We ran PBEsol on Al3 B2 Ga1 N6 [P31m, no. 157] and found that its electron effective mass is 0.44 electron masses.

We ran LDA on S3 Se1 W1 Zr1 [P3m1, no. 156] and found that its volume is 20 Å³ per atom.

We ran PBEsol on Al1 Co1 Ni1 Re1 [P4mm, no. 99] (in the unit cell of FeCoNiAl) and found that its mean distance to the nearest neighbour is 2.412 Å and its mean distance from the Re site to its 14 nearest neighbours is 2.644 Å.

We ran PBE on Ce2 Ni1 O6 Zr1 [Fm3̄m, no. 225] (remark: doubtful) and found that its mean distance to the nearest neighbour is 2.142 Å and its mean distance from the Ni site to its 6 nearest neighbours is 1.959 Å.

When La1 O6 Ta1 Ti1 [Pna2₁, no. 33] (-1.5% isotropic strain within the (001) plane) is calculated with PET-OMAD-S+D3(BJ) (machine-learned potential), the energy relative to the unstrained cell is 5.503 meV/atom and the mean in-plane stress, positive in tension is -4.804 GPa.

When As1 Ga1 In1 Sb1 [R3m, no. 160] (+1.5% axial strain in the [112̄0] direction) is calculated with PBEsol, the mean transverse strain is -0.399 %.

When trigonal selenium (+1% axial strain in the [112̄0] direction) is calculated with r²SCAN+D3(BJ), the lattice constant c is 5.016 Å, the density is 4.836 g/cm³, the mean distance to the nearest neighbour is 2.383 Å, the shortest distance from Se to its first shell of neighbours is 2.383 Å, the longest distance from Se to its first shell of neighbours is 2.383 Å and the mean transverse strain is -0.286 %. Experiment gives unstrained Se (hexagonal (metallic), P3121) a density of 4.79 g/cm³. Experiment gives unstrained Se (metallic, hexagonal A8, P3121) a = 4.364, c = 4.959 Å (298 K).

We ran HSE06 on Fe1 O3 Sc1 [R32, no. 155] (remark: not the ground state) and found that its magnetic moment is 1.0 μB per atom.